Q: What does PBEsol give for NaBiSSe (space group Pmn21, #31)?
A: The average electron effective mass is 0.30 m_e.